Compound; Space group; System; Method; Remark; Result
the gas-phase reaction WCl → W + Cl; -; -; ωB97M-V//PBE0-D3(BJ); a ground state's spin is unsure; "bond dissociation enthalpy at 298 K 413.1 kJ/mol; Gibbs energy of reaction at 298 K and 1 bar 387 kJ/mol; Gibbs energy of reaction at 500 K and 1 bar 368 kJ/mol; Gibbs energy of reaction at 700 K and 1 bar 350 kJ/mol"
Si36N22C28H54 model of a-SiCN:H at 39 at% H; -; one He atom; transition-state theory on r2SCAN+rVV10; "not checked against measurements; the glass is a bond-switching model; uncertain by an order of magnitude or more; a real film may be far more permeable"; "log10 of the permeability in mol/(m s Pa) (dilute gas, 25 °C, median over 5 cells) -15.3; log10 of the permeability in mol/(m s Pa) (dilute gas, 200 °C, median over 5 cells) -14.4; log10 of the permeability in mol/(m s Pa) (dilute gas, 400 °C, median over 5 cells) -13.9"
Cu; Fm-3m, No. 225; germanium on a lattice site; RPBE + defect scattering theory; -; residual resistivity in the dilute limit 3.42 μΩ cm per at.%
polar orthorhombic (Pca21) Hf0.5Zr0.5O2 with Y on 12.5% of the cation sites and compensating vacancies on 3.12% of the O sites; -; stress-free, one quasi-random Hf14Zr14Y4O62 cell, single domain, axis 1 the long one and 3 along the polarization as counted from fluorite; LDA; not checked against measurements; "elastic constant C44 68 GPa; elastic constant C55 67 GPa; elastic constant C66 96 GPa"
glassy Ga2O3; -; "Ga atom (bonded to 4 O; to 5 O without the defect; 2.35 Å from the defect) at an O vacancy holding two H (charge +2; as one H on metal and a hydroxyl; the missing O was bonded to 4 Ga; nearest metals Ga at 1.8 Å, Ga at 2.1 Å, Ga at 2.2 Å, Ga at 2.4 Å and Ga at 3.3 Å)"; r2SCAN; "such values missed their lab check; a learned potential made the glass"; "quadrupole coupling C_Q of ⁷¹Ga -23.3 MHz; field-gradient asymmetry η 0.72"
a-InGaZnO4 at a low density of 5.53 g/cm³; -; "O atom (bonded to 2 Ga and 1 Zn; 3.79 Å from the defect) at interstitial H (charge +1; as a hydroxyl; nearest metals Zn at 2.4 Å, Ga at 2.6 Å, Ga at 2.6 Å, In at 3.1 Å and Zn at 3.2 Å)"; HSE06 on r2SCAN geometries; "such values missed their lab check; a learned potential made the glass"; quadrupole coupling C_Q of ¹⁷O -4.50 MHz
Cu2O(100) with 5.6 bridging OH per nm² (a model of copper's native oxide); -; "reaction C3H9OSi* + H2 → C3H10OSi + H* at a full inhibitor layer of (dimethylamino)trimethylsilane (bound by SiMe3(NMe2) + H* → SiC3H9* + C2H7N; 2.8 per nm²), 1.43 nm² cell, gas at 10 Pa"; transition-state theory on optB88-vdW//r2SCAN+rVV10; "r2SCAN+rVV10 missed its lab check on layers' densities and losses; a higher saddle may lie on the way"; "log10 of the reverse rate constant in s⁻¹ (250 °C) 11.4; log10 of the reaction probability per collision (250 °C) -11.3"
α-quartz GeO2; P3_121, No. 152; boron incorporated on the germanium sublattice; r2SCAN with HSE06 band edges + a polaron self-interaction correction; this method missed its lab check on levels; "zero phonon line (electron capture at charge 0) 2.96 eV; relaxation energy (electron capture at charge 0) 1.14 eV; mean phonon energy (electron capture at charge 0) 85 meV; lower bound on the Huang Rhys factor (electron capture at charge 0) 13.3; classical barrier to nonradiative capture (electron capture at charge 0) 0.73 eV; emission width at 300 K (electron capture at charge 0) 0.76 eV"
gas-phase dissociation BMe2I → BMe2 + I; -; -; ωB97M-V//ωB97X-D3(BJ); not checked against measurements; bond dissociation energy at 0 K 3.68 eV
reaction Ru(chd)(CO)2* → Ru(CO)2* + chd* on Ru(10-11); -; chd: 1,3-cyclohexadiene; RPBE//rev-vdW-DF2; this method puts whole depositions too far uphill; reaction energy (each species adsorbed separately) 0.03 eV
diamond (C); -; divacancy (V_C–V_C), charge 0, spin 1, about C2 symmetry, nucleus: C with 4 C at 1.54 to 1.57 Å, 3.86 Å from the atom with the most spin, mean of 2 alike; HSE06; "the ground state is unsure; may be spin-contaminated"; "isotropic ¹³C hyperfine coupling a 12.6 MHz; axial ¹³C hyperfine coupling b (A∥ = a + 2b) 1.97 MHz; net spin on the atom (in its Voronoi cell) 0.029 electrons; net s spin on the atom (in its PAW sphere) 0.004 electrons; net p spin on the atom (in its PAW sphere) 0.018 electrons"
IrOCp adsorbed on Ir(211); -; -; rev-vdW-DF2; some starts fell apart, so it may be short-lived; "net Bader charge on the adsorbate -0.35 e; work function change on adsorption (one adsorbate per 1.09 nm²) -0.93 eV; highest harmonic wavenumber of the adsorbate 3116 cm-1"
AlSb; F-43m; As on Sb's site, neutral; r2SCAN; -; on-site force constant of As (in any direction) 9.0 eV/Å²
amorphous Al2O3 surface bearing 7.2 OH groups per nm²; -; "reaction O-[C4H12NSi]* + AlMe2(OiPr) → O-AlMe(OiPr)* + [C4H12NSi]Me (AlMe2(OiPr) = isopropoxodimethylaluminium) at a full inhibitor layer of bis(dimethylamino)dimethylsilane (bound by SiMe2(NMe2)2 + H* → SiC4H12N* + C2H7N; 1.8 per nm²), less one molecule per cell,, 1.11 nm² supercell"; optB88-vdW//r2SCAN+rVV10; "not checked against measurements; from a constrained structure, not a true saddle; one patch of a glass that a learned potential made; other bonds change too; the slab has a lower form"; "transition-state energy (relative to the separated reactants) -0.74 eV; activation barrier (from the adsorbed state) 1.79 eV"
the reaction CH3CHC(O)CHCHCCH* → CH2CHC(O)CHCHCCH* + H* on Mo(110); -; -; RPBE//rev-vdW-DF2; -; activation barrier from the adsorbed reactant 0.46 eV
V_O defect in amorphous In-Zn oxide, In/Zn = 1/5; -; avg. over sites; HSE06; "a learned potential made the glass; not checked against measurements; the RPA puts such levels lower in energy; some of its traps are shallow in r2SCAN, and may ionise in a larger cell"; "transition level below conduction band (+2/0) -0.40 eV; transition level below conduction band (+2/0, after any downhill hop at each charge) -0.48 eV; transition level below conduction band (+2/0, with both charges kept at one site) -0.18 eV"